Calculated properties

* amorphous In-Ga-Zn oxide (In:Ga:Zn = 3:1:1), Ga atom (with a share of the trapped electrons; neighbours O at 1.87, 1.87 and 1.92 Å; nearest metal Zn at 2.33 Å; 3.32 Å from the defect) at interstitial H (charge -1; as a hydroxyl; nearest metals In at 2.6 Å, In at 2.6 Å, In at 3.2 Å, Ga at 3.3 Å and Zn at 3.7 Å): LAK ΔSCF on r2SCAN geometries (remark: not checked against measurements; a learned potential made the glass; metals trap two of the electrons, and in HSE06 such forms are almost never as stable as charge +1; without the cell's charged background, about 0.2 eV higher per unit of positive charge) core-level Ga 2p binding-energy shift (relative to its element's mean in the defect-free film) -0.84 eV
* pair of neutral K and Mo atoms in vacuum, zero of energy at infinitely separated atoms, lowest electronic state obtained: scalar-relativistic r2SCAN (remark: not checked against measurements) interaction energy (1.2 Å apart) 54.81 eV, interaction energy (1.3 Å apart) 37.14 eV, interaction energy (1.4 Å apart) 25.43 eV, interaction energy (1.5 Å apart) 17.49 eV, interaction energy (1.6 Å apart) 12.03 eV, interaction energy (1.8 Å apart) 6.043 eV
* 3-atom ruthenium cluster on the (100) surface of copper, before reaction with the surface: DFT-PBEsol (remark: the same calculation in r2SCAN+rVV10 missed its lab check; the heaped form may be barely stable, or a saddle) energy of the heaped or upright form less the flat-lying form 1.37 eV
* a-SiO₂ with an OH site density of 4.1 sites/nm², reaction O-H* + MoCl5 → O-MoCl4* + HCl at a full inhibitor layer of butylphosphonic acid (bound by BuPO3H2 + OH* → PC4H10O3* + H2O; 3.4 per nm²), 1.45 nm² periodic slab, gas held at 10 Pa: transition-state theory on HSE06-D3(BJ)//r2SCAN+rVV10 (remark: not checked against measurements; a higher saddle may lie on the way; from a constrained structure, not a true saddle; one patch of a glass that a learned potential made; the slab has a lower form; with estimated vibrations) log10 of the net rate per site in s⁻¹, ignoring competing reactions (250 °C) -23.6, log10 of the net rate per site in s⁻¹, ignoring competing reactions (400 °C) -18.5, log10 of the net rate per site in s⁻¹, ignoring competing reactions (550 °C) -15.2
* InGaZnO₄ in P2/m, lithium–fluorine defect pair (Li_Zn–F_O), Ga and Zn ordered in rows, charge +2, spin 1, on the O site with 3 In and 1 Zn at a mean 2.12 Å, about C1 symmetry, nucleus: Ga with 5 O at 1.87 to 2.11 Å, 1.91 Å from the atom with the most spin: DFT-HSE06 (remark: the isotropic part lacks core polarization) isotropic ⁶⁹Ga hyperfine coupling a -40.8 MHz, axial ⁶⁹Ga hyperfine coupling b (A∥ = a + 2b) 0.52 MHz
* cubic SrTiO₃, boron on the strontium site: DFT-r2SCAN Bader charge of the B atom (defect charge +1) 2.39 e
* bare Ir(111), surface Ir atom (bonded to 9 Ir, and to Cl of the adsorbate; level with the adsorbate-free surface's top heavy atom; one of 3 alike) beside reacted SiMe3Cl (split into C3H9Si (on Ir) and Cl (on Ir)), coverage 0.98 per nm²: r2SCAN+rVV10 (remark: other products may be lower) shortest bond length Ir-Ir 2.63 Å, longest bond length Ir-Ir 2.80 Å, bond length Ir-Cl (to the adsorbate) 2.49 Å
* sublimation Zn(C4H7O2)2(s) → Zn(C4H7O2)2(g) (C4H7O2 has SMILES CC(C)C(=O)[O-]), chain structure, space group P21, 4 formula units per primitive cell: r2SCAN-D4//rev-vdW-DF2 (remark: the same calculation in rev-vdW-DF2 missed its lab check on differences between like compounds; the volume may be wrong, to judge by measurements) static sublimation energy (no vibrations) 196.3 kJ/mol, sublimation enthalpy at 298 K (estimated as the static energy minus 2RT) 191.3 kJ/mol, D4 dispersion part of the static sublimation energy 51.9 kJ/mol